Calculated properties

C<sub>16</sub>H<sub>18</sub>OS [P-1]
functional: r²SCAN+rVV10
2p-projected electron count per C site in the occupied bands: 2.9
occupied C 2p band center relative to the valence band maximum: -4.62 eV
1s-projected electron count per H site in the occupied bands: 0.7
occupied H 1s band center relative to the valence band maximum: -5.52 eV
2p-projected electron count per O site in the occupied bands: 4.8
occupied O 2p band center relative to the valence band maximum: -2.73 eV

cerium(IV) silicate [I4<sub>1</sub>/amd]
functional: r²SCAN
5d-projected electron count per Ce site in the occupied bands: 1.3
occupied Ce 5d band center relative to the valence band maximum: -2.99 eV
4f-projected electron count per Ce site in the occupied bands: 0.8
occupied Ce 4f band center relative to the valence band maximum: -1.48 eV
3p-projected electron count per Si site in the occupied bands: 0.8
occupied Si 3p band center relative to the valence band maximum: -3.73 eV

LaFeWO<sub>6</sub> [Pc]
functional: r²SCAN+U
5d-projected electron count per W site in the occupied bands: 2.9
occupied W 5d band center relative to the valence band maximum: -4.23 eV
2p-projected electron count per O site in the occupied bands: 4.9
occupied O 2p band center relative to the valence band maximum: -2.33 eV

Mg<sub>2</sub>Pd<sub>5</sub>Au [Pbam]
functional: r²SCAN
4d-projected electron count per Pd site in the occupied bands: 9.5
occupied Pd 4d band centre relative to E<sub>F</sub>: -2.44 eV
5d-projected electron count per Au site in the occupied bands: 9.8
occupied Au 5d band centre relative to E<sub>F</sub>: -4.45 eV